At the rev-vdW-DF2 level, the reaction CH4* → CH3* + H* on Al/Cu-terminated η2-CuAl(001) (axes b < c < a) (remark: not checked against measurements) shows a reaction energy relative to isolated adsorbed species, without coadsorbate interactions of -0.08 eV.